According to r²SCAN+rVV10, the neutral La vacancy (V_La) in tetragonal La2IrNi4Sb3 in P-4m2, tetragonal (30-atom supercell, referenced to the pure elements) (remark: doubtful: it includes the strain energy of another functional's geometry) has a ΔEf of 4.63 eV.

According to HISS, monoclinic Fe8Al2Si in C2/m, monoclinic has a computed band gap of 0.00 eV.

According to PBEsol, the neutral Al vacancy (V_Al) (8-fold site) in tetragonal Rh3CoAl4 in P4/mmm, tetragonal (32-atom supercell, referenced to the pure elements) has a ΔEf of 2.82 eV.

According to HSE06, the neutral F vacancy (V_F) in rhombohedral SrSnF6 in R-3, rhombohedral (32-atom host supercell) (remark: doubtful: differences from other cells or methods may come from unequal k-meshes, smearings or other settings) has a maximum local spin moment of 0.167 μ_B.

At the r²SCAN+SOC level, a neutral Ba vacancy (next to 3 Br, 1 Pd and 2 Pt) in Ba4PtPdBr2 in P2/m (32-atom cell, from the pure elements) (remark: doubtful: it includes the strain energy of another functional's geometry) shows a ΔEf of 2.40 eV.

At the PET-OMat-S (machine-learned potential) level, the neutral Sr vacancy (V_Sr) (next to 12 Pt and 4 Sr) in monoclinic Sr3YPt8 in Cm, monoclinic (36-atom supercell, referenced to the pure elements) shows a ΔEf of 1.55 eV.

At the HISS level, a (001) slab of cubic BaPtGa in P213, cubic (slab thickness = 13.6 Å) shows a density of electronic states g(E) within roughly 0.2 eV on either side of the Fermi level of 0.459 states/eV per atom.

According to r2SCAN, a Zn-on-Ga substitution (Zn_Ga) in hexagonal Sc2RhGa3 in P63/mmc, hexagonal (1 out of 18) has a ΔE_sub of 0.29 eV.

According to BEEF-vdW, cubic Ni7Zn in Fm-3m, cubic has a density of electronic states g(E) within roughly 0.4 eV on either side of the Fermi level of 1.309 states/eV per atom, a spin polarization around the Fermi energy of -53.07 % and a maximum local spin moment of 0.542 μ_B.

At the HSE06 level, Ta2NbW5Ge2Si14 in Amm2 (close pair) (remark: doubtful: it includes the strain energy of another functional's geometry) shows an E_int of the pair (< 0 for attraction) of 0.031 eV.

At the PBEsol level, cubic MgGa3 in Pm-3m, cubic shows a density of electronic states g(E) within roughly 0.2 eV on either side of the Fermi level of 0.352 states/eV per atom and an average electron speed at the Fermi level of 12.52 10⁵ m/s.

At the PBEsol level, Ni substituting for Al in BaCaCuAl in R3m (1 in 7) shows a density of electronic states g(E) within roughly 0.4 eV on either side of the Fermi level of 0.874 states/eV per atom.